[transition-state theory on HSE06-D3(BJ)//r2SCAN+rVV10] hydroxylated m-ZrO2(-111) surface (4.5 bridging OH/nm²), reaction [C4H8O]H* + HfCl4 → [C4H8O]HfCl3* + HCl at a full inhibitor layer of butanal (bound by butanal + H* → C4H9O*; 3.0 per nm²), 1.33 nm² surface unit cell, gas-phase pressure of 10 Pa (remark: not checked against measurements; an unconfirmed saddle; the separated products may be too high; with estimated vibrations): log10(net TOF / s⁻¹) at 150 °C, without competing reactions = 4.2, log10(net TOF / s⁻¹) at 250 °C, without competing reactions = 4.1, log10(net TOF / s⁻¹) at 350 °C, without competing reactions = 4.1
[r²SCAN] Zr at the coincidence interface of Cu(111) with bcc Ta(110), one solute atom per 0.78 nm², matched at 14:10 surface cells, rotated by 10.2°, Ta strained by 3.1% and -2.7% (remark: this method missed its lab check; an idealized interface, with no sites tried inside the Ta; the conductor would break within itself first): solute-induced change in the work of separation per solute atom in the Rice-Wang model, solute on the Ta side after fracture (negative = embrittling) = 0.55 eV, change in the Griffith work of interfacial separation due to the solute (solute on the Ta fracture surface) = 0.11 J/m2
[DD-PBE0] nitrogen substituting for oxygen in amorphous InGaZnO4 generated with a cooling rate of 3 K/ps, O site with bonds of 1.85 Å to Ga, 1.97 and 2.14 Å to Zn and 2.21 Å to In before substitution (remark: a learned potential made the glass; not checked against measurements, and a related check on crystals missed; one site in one model; includes a lasting rearrangement of the glass): trap depth E_c − E_t (+/−) = 1.47 eV, trap level E_t − E_v (+/−) = 2.00 eV
[ωB97M-V/C-PCM//B3LYP-D4] aqueous reaction Si(OH)3(C≡CH) + HF → C2H2 + SiF(OH)3, purely implicit solvation in pure water, undissociated molecules at 1 M (remark: checked against only a few measurements): ΔG of reaction (25 °C) = -104.7 kJ/mol
[detailed balance with unit sticking on rev-vdW-DF2] Ir(EtCp)(cod) adsorbed on Ir(211), cod: 1,5-cyclooctadiene (remark: this method missed its lab check on binding energies): log10 of the thermal desorption rate constant k_des in s⁻¹ at 200 °C = -26.5, log10 of the thermal desorption rate constant k_des in s⁻¹ at 300 °C = -18.3, log10 of the thermal desorption rate constant k_des in s⁻¹ at 400 °C = -12.5
[rev-vdW-DF2] the reaction AlH2Br* → AlHBr* + H* on Al-terminated γ-TiAl(110) (remark: this method puts whole depositions too far uphill; a bond is so stretched that an adsorbate may be little more than its pieces): reaction energy with each species adsorbed separately = -0.27 eV
[HISS] V_O with 2 added F near the a-HfO2/a-In2O3 interface, distance from interface 1 into the amorphous HfO2: 5.4 Å (remark: one site in one model; a nearby site is lower; a lower state of another sort isn't counted; a lower structure may be missing; not checked against measurements): total detachment energy of 2 F to free atoms, Fermi level at the valence band edge of amorphous In2O3 = 4.36 eV, total energy gain from adding 2 free F atoms, with the Fermi level in the middle of the gap of amorphous In2O3 = 7.32 eV, E_b relative to 2 free F atoms (positive if bound), E_F at the CBM of a-In2O3 = 10.28 eV
[PBEsol on HSE06 geometries] diamond cubic silicon (Fd-3m), Zr interstitial (Zr(i)), charge 0, spin 1, about C3v symmetry, nucleus: Si with 4 Si at 2.33 to 2.49 Å and 1 Zr at 2.82 Å, 2.82 Å from the atom with the most spin, mean of 3 alike (remark: the ground state is unsure; not fully relaxed; the isotropic part lacks core polarization): ²⁹Si isotropic hf coupling (A_xx + A_yy + A_zz)/3 = 0.94 MHz, b(²⁹Si) (A∥ = a + 2b) = -1.58 MHz
[HISS] near-interface Si DB (back bonds to 2 Si + 1 Ge) in nitrided SiO2/strained Si0.75Ge0.25(110) (lattice-matched to Si), in the Si0.75Ge0.25, 1.0 Å away from interface 2 (remark: one site in one model; the same calculation in HSE06 failed its lab check on Si and SiC): U_eff = E(q+1) + E(q−1) − 2E(q) at q = 0 = 1.06 eV
[binary-encounter-Bethe (BEB) theory on Hartree-Fock orbitals with an ωB97M-V threshold] gaseous Ru(allyl)(cod), name: (allyl)(1,5-cyclooctadiene)ruthenium (remark: not checked against measurements; Hartree-Fock's electronic state may differ from DFT's): peak value of the total electron ionisation cross-section Q_ion = 32.7 Å², peak position of the electron-impact ionization cross section = 74 eV
[PBEsol + Landauer transport] asymmetric 40.5° grain boundary (5 -14 3)/(-5 -13 6) (Σ23) in L12 Al3Sc (remark: the same calculation in r2SCAN missed its lab check on pure metals' clean boundaries): RA = 1.68 fΩ m², mean reflection coefficient for electrons arriving from the (5 -14 3) grain = 49.4 %, mean reflection coefficient for electrons arriving from the (-5 -13 6) grain = 49.0 %, specific Landauer conductance (per unit area) = 0.2927 ×10¹⁵ S/m²
[PBE0-D3(BJ)/SMD//B3LYP-D4] H3PO4-mediated hydrolytic scission of the Si–O bond in aqueous Si(OH)3-OSn(OH)3 (a molecular model of tin silicate), 3 added explicit waters, c(etchant) = 1 mol/L, along the associative path (remark: this method missed its lab check; includes the metal's uptake of water; the metal may hold too few waters; forms with a further bridge, which can be much lower, were left out): free energy of the Si–O bond-breaking transition state TS4 relative to the isolated reactants at 25 °C = 17.4 kJ/mol, G(product complex) − G(separated reactants) at 25 °C = -50.7 kJ/mol
[harmonic transition-state theory on r2SCAN+rVV10//rev-vdW-DF2] reaction Cu(dmap)2* + O* → Cu(CH3N(CH3)CH2C(CH3)O)(dmap)* + OH* on Cu(111), dmap: 1-dimethylamino-2-propoxide (remark: the same calculation in rev-vdW-DF2 missed its lab check on barriers): log10(k_f/s⁻¹) at 200 °C, per site at unit coverages = 4.7, log10(k_f/s⁻¹) at 300 °C, per site at unit coverages = 6.2, log10(k_f/s⁻¹) at 400 °C, per site at unit coverages = 7.3, log10 of the site-normalized backward rate constant in s⁻¹ at unit coverages, 300 °C = 0.5
[RPBE on r2SCAN geometries] molybdenum disilicide (I4/mmm), Al replacing Si (AlSi) (remark: not checked against measurements; may not be converged with the cell's size): heat of solution of aluminum (references: bulk Al and bulk Si) = 0.04 eV
[r2SCAN+rVV10//rev-vdW-DF2] the reaction Me-amd* + O* → CH3NC(CH3)NCH2* + OH* on Ni(111), Me-amd: N,N'-dimethylacetamidinate (remark: the same calculation in rev-vdW-DF2 missed its lab check): E_TS − E_IS, with the reactants adsorbed separately as the initial state = 1.20 eV
[harmonic transition-state theory on optB88-vdW//rev-vdW-DF2] CH3C(CH)CH2* + O* -> CH3C(CH)CH* + OH* on Mo (321) (remark: the same calculation in rev-vdW-DF2 missed its lab check on barriers): log10(k_f/s⁻¹) at 200 °C, per site at unit coverages = 2.5, log10(k_f/s⁻¹) at 300 °C, per site at unit coverages = 4.3, log10(k_f/s⁻¹) at 400 °C, per site at unit coverages = 5.6, log10 of the site-normalized backward rate constant in s⁻¹ at unit coverages, 300 °C = 5.0
[rev-vdW-DF2] CH3C(CH2)(CH3)N adsorbed on Si-terminated Mo5Si3(110) (remark: this method missed its lab check): formation energy w.r.t. CH4(g) + NH3(g) + H2(g) = 2.02 eV
[optB88-vdW//rev-vdW-DF2] elementary step CCHC* + * → CHC* + C* on Rh(211) (remark: not checked against measurements): reaction energy with each species adsorbed separately = -0.80 eV
[rev-vdW-DF2 on r2SCAN+rVV10 geometries] a-SiN:H with 20 at.% H (Si44N62H26 model), reaction Si-H + CH3OH → Si-OCH3 + H2 of one molecule with one Si-H bond, for a single 1.47 Å bond judged typical, the attacked silicon binding hydrogen at 1.47 Å and three nitrogen atoms at 1.70, 1.73 and 1.78 Å, the leaving hydrogen binding 1 Si (remark: not checked against measurements; the glass is a bond-switching model): energy of the molecular precursor state relative to the gas-phase molecule plus the empty glass = 0.56 eV
[r²SCAN] cubic diamond (carbon), substitutional Mo atom (MoC), spin magnetic moments of 1 and 2 μB in charge states +1 and 0, respectively (remark: such values missed their lab check): emission linewidth at 0 K for electron capture by the +1 charge state = 0.26 eV, emission linewidth at 0 K for hole capture by the 0 charge state = 0.14 eV
[r2SCAN with semicore states] amorphous In-Ga-Zn-O (In:Ga:Zn = 2:2:1), In atom (bonded to 5 O at 2.12 to 2.26 Å), sample 2, generated by quenching, no defect introduced (remark: such values missed their lab check, which had only other elements; a learned potential made the glass): ¹¹⁵In NQCC (C_Q) = 277 MHz
[HISS] monoclinic hafnium oxide, Na replacing Hf (NaHf), spin magnetic moments of 3 and 2 μB in charge states +2 and +1, respectively (remark: the spin is unsure; the same atoms are lower as another defect; the host also self-traps holes; from an extrapolated curve; such barriers missed their lab check, and real ones can be far lower): classical hole capture barrier at charge +1 from the configuration coordinate diagram = 0.05 eV, nonradiative hole capture barrier in the Marcus approximation, charge state +1 before capture = 0.06 eV
[detailed balance with unit sticking on r2SCAN+rVV10//rev-vdW-DF2] CO2 on the (111) surface of platinum (remark: the same calculation in rev-vdW-DF2 missed its lab check on binding energies): log10 of the thermal desorption rate constant k_des in s⁻¹ at 200 °C = 11.4, log10 of the thermal desorption rate constant k_des in s⁻¹ at 300 °C = 11.7, log10 of the thermal desorption rate constant k_des in s⁻¹ at 400 °C = 11.9
[r2SCAN+rVV10] lone ruthenium atom on a free-standing one-layer 1H-WS2 membrane with a top-side S vacancy dimer, as adsorbed, incident from above: QTAIM charge of Ru = 0.05 e, Hirshfeld spin moment of Ru = 1.79 μ_B, net spin magnetization = 2 μ_B, r_min(Ru–W) = 2.51 angstrom